AlSBr [C2/m], S(Br)⁰ defect, 36 atoms per supercell | optPBE-vdW | net spin moment of the cell: 1 μB | largest spin moment on one atom: 0.251 μB
CeSn [P6₃/mmc], (101̄0)-oriented surface, 15.1 Å thick layer | BEEF-vdW (remark: doubtful: it includes the strain energy of another functional's geometry) | surface energy: 0.75 J/m²
Cu [Fm-3m], Mn substituting for Cu, 6.25% Mn | PBEsol+DMFT | largest lasting moment of a d shell in the paramagnet: 3.540 μB | largest instantaneous moment of a d shell: 3.666 μB
BaZnGa [P63/mmc], neutral Ga vacancy, 24-atom cell, from the pure elements | PBEsol | defect formation energy: 1.08 eV
CrSb₃SeS₇ [R3m] | PBEsol+DMFT | largest lasting moment of a d shell in the paramagnet: 2.459 μB | largest instantaneous moment of a d shell: 2.884 μB
ytterbium oxyselenide [P3̄m1] | M11 | median energy of the optical transitions: 12.80 eV
Zr₃Se₄Te₂, ultrathin sheet | HISS | electron affinity: 4.90 eV
Pb₃Sn₃Se₂Te₄ [Cm], Sb(Pb) defect (site 3 of 3), 1 out of 9 | HSE06 (remark: doubtful: the k-points may have missed a band edge, or a crossing of bands) | calculated widest gap near the Fermi level: 0.391 eV | calculated gap between filled and empty levels: 0.000 eV
purple plague (AuAl₂) [Fm3̄m], Zn(Al) defect, 1 out of 16 | PET-MAD-S 1.6 (machine-learned potential) | substitution energy: 0.56 eV
Ta₄GaP [P4/mcc], Al(Ga) defect, 1 out of 4 | PBEsol | density of states within about 0.4 eV of the Fermi level: 0.542 states/eV per atom
BaCaSb [P4/nmm], (0 0 1)-oriented surface, 17.6 Å thick layer | HSE12s | calculated band gap: 0.00 eV
Nb₅V₂CN₆ [P3m1], P(N) defect (site 2 of 6), 16.7% P doping | LDA | density of states within about 0.4 eV of the Fermi level: 0.343 states/eV per atom
Ti8Ni2CuAg [I4/mmm] | WC | density of states within about 0.4 eV of the Fermi level: 0.783 states/eV per atom
cubic spinel cadmium indate, Zn(In) defect, 1 out of 16 | r2SCAN | lattice constant a: 9.174 Å | mean distance from the doped site to its 6 nearest neighbours: 2.104 Å | change in volume per atom: -0.884 %
orthorhombic CaVO₃ [Pnma], (1 0 0)-oriented surface, 5.3 Å thick layer | r2SCAN | density of states within about 0.4 eV of the Fermi level: 0.398 states/eV per atom
KLi2SbSe4 [I-42m] | HSE12 | calculated band gap: 2.67 eV